HSE06 predicts that Mn2Pd4InAs (space group R-3m, #166) (on the lattice of Mn2Pd4InSb) has a density of electronic states g(E) within roughly 0.2 eV on either side of the Fermi level of 0.282 states/eV per atom, a spin polarization P close to the Fermi level of -17.10 % and a max. atomic spin moment ms of 4.527 μ_B.
HSE06 predicts that TaWIr3Co3 (space group Amm2, #38) (at 20 GPa) has a density of electronic states g(E) within roughly 0.2 eV on either side of the Fermi level of 0.138 states/eV per atom, a spin polarization P close to the Fermi level of 34.49 % and a max. atomic spin moment ms of 1.686 μ_B.
rev-vdW-DF2 predicts that InB3N2As2 (space group P-6m2, #187) has a density of electronic states g(E) within roughly 0.2 eV on either side of the Fermi level of 0.390 states/eV per atom.
PBEsol predicts that BaRh2Sn (space group P63/mmc, #194) (-1% biaxial strain in the (10-10) plane) has a density of electronic states g(E) within roughly 0.2 eV on either side of the Fermi level of 0.659 states/eV per atom, a strain energy per atom of 1.687 meV atom⁻¹ and a mean biaxial stress (tension positive) of -1.202 GPa.
PBEsol predicts that NbMn2Ga (space group Fm-3m) has a density of electronic states g(E) within roughly 0.2 eV on either side of the Fermi level of 0.761 states/eV per atom, an average Fermi velocity of 2.219 10⁵ m/s, a spin polarization P close to the Fermi level of -93.52 %, an arithmetic mean of the Voigt and Reuss shear moduli of 99.24 GPa, a modulus of elasticity (Hill average) of 258.2 GPa and an elastic modulus C11 of 306.6 GPa.
HSE06 gives NbRuCu4 (space group F-43m) a density of electronic states g(E) within roughly 0.2 eV on either side of the Fermi level of 0.428 states/eV per atom.
GW (G0W0 from PBEsol) predicts that fcc Sb (space group Fm-3m) has a density of electronic states g(E) within roughly 0.2 eV on either side of the Fermi level of 0.680 states/eV per atom and an average Fermi velocity of 14.33 10⁵ m/s.
PBEsol+SOC gives V2Pt3 (space group Cmcm, #63) a density of electronic states g(E) within roughly 0.2 eV on either side of the Fermi level of 1.032 states/eV per atom.
PBEsol gives Cu2Ge2SSe3 (space group I4/mmm, #139) (at 4 GPa) a density of electronic states g(E) within roughly 0.2 eV on either side of the Fermi level of 0.466 states/eV per atom.
r2SCAN predicts that ordered Sb2Se0.5Te2.5 (space group Imm2, #44) (at 1.5 GPa) has a density of electronic states g(E) within roughly 0.2 eV on either side of the Fermi level of 0.617 states/eV per atom.
AM05 gives Mo4NbN4 (space group I4/m, #87) a density of electronic states g(E) within roughly 0.2 eV on either side of the Fermi level of 0.352 states/eV per atom.
PBEsol predicts that Ta2V4FeIr (space group Pm) (+1% uniaxial strain along [010]) has a density of electronic states g(E) within roughly 0.2 eV on either side of the Fermi level of 0.707 states/eV per atom, a strain energy per atom of 1.771 meV atom⁻¹ and a uniaxial tensile stress (negative in compression) of 3.918 GPa.
r²SCAN-L predicts that Y2PdAg (space group Fm-3m) (on the lattice of Sc2PdAg) has a density of electronic states g(E) within roughly 0.2 eV on either side of the Fermi level of 0.702 states/eV per atom and an average Fermi velocity of 5.090 10⁵ m/s.
vdW-DF-C09 gives Nb4W5 (space group I4/mmm, #139) (+1.2% uniaxial strain along [110]) a density of electronic states g(E) within roughly 0.2 eV on either side of the Fermi level of 0.574 states/eV per atom.
PBEsol gives La2Cu3ZnSn4 (space group P-4m2, #115) (+1.5% biaxial strain in the (001) plane) a density of electronic states g(E) within roughly 0.2 eV on either side of the Fermi level of 0.269 states/eV per atom, a strain energy per atom of 3.236 meV atom⁻¹ and a mean biaxial stress (tension positive) of 1.622 GPa.
r2SCAN gives AgCuSe (space group P63/mmc, #194) a density of electronic states g(E) within roughly 0.2 eV on either side of the Fermi level of 0.045 states/eV per atom.